Simulation summary

An O atom (bonded to 1 In, 1 Ga and 1 Zn; 3.32 Å from the defect) at interstitial H (charge -1; as H on metal; nearest metals Zn at 1.7 Å, In at 2.0 Å, Ga at 2.7 Å, In at 3.2 Å and In at 3.3 Å) in amorphous multicomponent oxide with In, Ga and Zn cations in a mole ratio of 2:1:1 was studied in HSE06 on r²SCAN geometries (remark: such values missed their lab check; a learned potential made the glass; usually not the lowest form at this charge), where its quadrupole coupling C_Q of ¹⁷O equals 4.96 MHz.
Within r²SCAN+rVV10, a t-HfO2 (001) slab in vacuum (P42/nmc, 4 cation layers) (both surfaces with 2 × (2 F in place of one O) per 25 Å² cell each, indexed to a 3.6 Å × 3.6 Å × 5.2 Å cell) (remark: not checked against measurements; the film left that phase as it relaxed, and what it became depends on the search) is found to have an effective coordination number in cation layer 1 (counted from the surface, mean of both faces) of 7.65 and an effective coordination number in cation layer 2 (counted from the surface, mean of both faces) of 6.9.
Within r2SCAN meta-GGA, Si on C's site next to interstitial H in C (Fd-3m) (charge +1) (remark: such values missed their lab check) is found to have an initial-state C 1s binding-energy shift from the perfect crystal (one atom 1.4 Å from the defect's centre) of -0.09 eV, an initial-state C 1s binding-energy shift from the perfect crystal (one atom 1.6 Å from the defect's centre) of 2.24 eV, an initial-state C 1s binding-energy shift from the perfect crystal (one atom 1.8 Å from the defect's centre) of -0.32 eV, an initial-state C 1s binding-energy shift from the perfect crystal (one atom 1.9 Å from the defect's centre) of 1.25 eV, an initial-state C 1s binding-energy shift from the perfect crystal (one atom 2.0 Å from the defect's centre) of 2.09 eV and an initial-state C 1s binding-energy shift from the perfect crystal (one atom 2.1 Å from the defect's centre, the 3rd highest in value of 3 sorts there) of -0.53 eV.
Within scalar-relativistic r²SCAN, a neutral Cr atom interacting with a neutral Au atom in vacuum (lowest electronic state found, positive when Au carries the partial positive charge) is found to have a dipole moment (0.3 Å apart) of -1.02 D, a dipole moment (0.35 Å apart) of 0.65 D, a dipole moment (0.4 Å apart) of 1.79 D, a dipole moment (0.45 Å apart) of 2.36 D, a dipole moment (0.5 Å apart) of 2.79 D and a dipole moment (0.6 Å apart) of -2.54 D.
Within transition-state theory on optB88-vdW//r²SCAN+rVV10, the reaction O-[C6H11]* + Hf(NMe2)4 → O-Hf(NMe2)3* + [C6H11]NMe2 (Hf(NMe2)4 = tetrakis(dimethylamido)hafnium) at a full inhibitor layer of 3-hexyne (bound by hexyne + H* → C6H11*; 2.8 per nm²), less one molecule per cell, on Cu2O(100) with 5.6 bridging OH per nm² (a model of copper's native oxide) (1.43 nm² cell, gas at 10 Pa) (remark: not checked against measurements; an unconfirmed saddle; with estimated vibrations) is found to have a log10 of the rate constant of the reaction from the adsorbed state in s⁻¹ (250 °C) of -7.6.
the aqueous [Bi(H2O2)(OH)(H2O)4]²⁺ ion (distorted pentagonal pyramidal, singlet, ligand bound by 1 OH, protonated at O and coordinated O; ligand, in any protonation state: peroxide) was studied in ωB97M-V/SMD//B3LYP-D4 with no outer waters, where its intrinsic atomic orbital charge on Bi equals 1.84 e, its intrinsic atomic orbital charge on the H2O2 ligand equals 0.02 e, its mean intrinsic atomic orbital charge per water ligand equals 0.15 e, its intrinsic atomic orbital charge on the hydroxide ligand equals -0.47 e and its intrinsic atomic orbital charge on the most positive H equals 0.437 e.
Within r²SCAN+rVV10, a Cl atom (in Cl2Si; bonded to Si, and to Ru of the surface) of reacted SiCl4 (split into Cl2Si (on O and Ru) and 2 × Cl (on Ru)) on Ru(0001)-p(2×2)-O (θ = 1/4, hcp sites) (adsorbate coverage of 0.99 per nm²) (remark: other products may be lower) is found to have a bond length Cl-Si of 2.21 Å, a bond length Cl-Ru (to the surface) of 2.54 Å and a height above the adsorbate-free surface's top heavy atom of 1.3 Å.
Within ωB97M-V//r²SCAN+rVV10, the reaction Hacac → acac* + H* (by O-H scission, opening one of the surface's Si-N bonds; Hacac = acetylacetone (enol)) on a-Si3N4 with 4.3 NH2/nm² and 4.3 NH/nm² (A = 1.16 nm² per cell) (remark: not checked against measurements; its edge-sharing tetrahedra may be unusually reactive; one patch of a glass that a learned potential made; the slab has a lower form) is found to have a reaction energy (from the separated reactants to the adsorbed products) of -0.80 eV.
Within r²SCAN+rVV10, initially bare NiSi(010), in the setting Pnma, whose b is the shortest axis, after adsorbing 14.2 H per nm² (1.13 nm² cell) (remark: a rebuilt layer, which a real surface needn't reach; the starting surface has a lower form) is found to have a mean Bader charge before the modification (surface Si bonded to 1 H of the added atoms) of 0.29 e, a mean Bader charge after the modification (surface Si bonded to 1 H of the added atoms) of 1.19 e, a mean length of the intact back bonds to Ni, Si before the modification (surface Si bonded to 1 H of the added atoms) of 2.365 Å and a mean length of the intact back bonds to Ni, Si after the modification (surface Si bonded to 1 H of the added atoms) of 2.344 Å.
a 5-atom Ni cluster on bare AlN(10-10) (unreacted with the surface) was studied in DFT (PBEsol) (remark: the same calculation in r2SCAN+rVV10 missed its lab check), where its energy of the heaped or upright form less the flat-lying form equals 0.23 eV.
Within ωB97M-V//r²SCAN+rVV10, the reaction ZrI2* + F* + SiI4(g) → ZrI3* + SiFI3(g) at a top Zr atom (originally bonded to 6 F) on β-ZrF4 (100) facet (surface area of 1.54 nm² per cell) (remark: not checked against measurements) is found to have a reaction energy of the ligand's uptake of 0.78 eV.
Within r²SCAN+rVV10, a surface Si atom (bonded to 3 O, and to O of the adsorbate; 1.0 Å below the adsorbate-free surface's top heavy atom) beside adsorbed atomic O on dehydrated amorphous SiO2 with strained, exposed Si sites and 1.4 free OH/nm² (adsorbate coverage of 0.69 per nm²) (remark: one small patch, and a learned potential made the glass; the surface is metastable, as it has a lower form; a bond of the surface opens) is found to have a shortest bond length Si-O of 1.63 Å, a longest bond length Si-O of 1.64 Å and a bond length Si-O (to the adsorbate) of 1.67 Å.
AlH3(N(CH3)3) on Al3Ti(110) terminated by aluminum was studied in detailed balance with unit sticking on r²SCAN+rVV10//rev-vdW-DF2 (remark: the same calculation in rev-vdW-DF2 missed its lab check on binding energies), where its log10 of the desorption rate constant in s⁻¹ (200 °C) equals 0.4, its log10 of the desorption rate constant in s⁻¹ (300 °C) equals 3.4 and its log10 of the desorption rate constant in s⁻¹ (400 °C) equals 5.5.
Within r2SCAN meta-GGA, a vacancy of N in BN (F-43m) (in its lowest form at each charge) (remark: not checked against measurements) is found to have a relaxation volume (charge -1, Fermi level at the valence band top) of -0.9 Å³, a relaxation volume (charge -1, Fermi level at the conduction band bottom) of -1.4 Å³, a slope of the formation energy with tensile biaxial strain in the (001) plane (charge -1, Fermi level at the valence band top, minimum over orientations) of -118 meV/%, a slope of the formation energy with tensile biaxial strain in the (001) plane (charge -1, Fermi level at the valence band top, maximum over orientations) of 338 meV/%, a slope of the formation energy with tensile strain under uniaxial stress along [110] (charge -1, Fermi level at the valence band top, minimum over orientations) of -59 meV/% and a slope of the formation energy with tensile strain under uniaxial stress along [110] (charge -1, Fermi level at the valence band top, maximum over orientations) of 170 meV/%.
a parallel bilayer of CdBr2 on InSe in AbbA BcA stacking (sites lettered from the bottom, anions in capitals, strained to a common lattice) was studied in r²SCAN+rVV10 (remark: not checked against measurements), where its valence band maximum relative to the vacuum above (at 0.26 of the way from Γ to K) equals -6.172 eV, its share of the valence band maximum on layer 1 from the bottom equals 95 %, its share of the valence band maximum on layer 2 from the bottom equals 5 %, its conduction band minimum relative to the vacuum above (at Γ) equals -4.174 eV, its share of the conduction band minimum on layer 1 from the bottom equals 80 % and its share of the conduction band minimum on layer 2 from the bottom equals 20 %.
wurtzite GaN with Ca on 16.7% of the cation sites and Hf on 16.7% of the cation sites ((0001) film at 0% biaxial strain, one quasi-random Ga32Ca8Hf8N48 cell) was studied in DFT-LDA (remark: not checked against measurements), where its lattice constant a equals 3.318 Å and its lattice constant c equals 5.238 Å.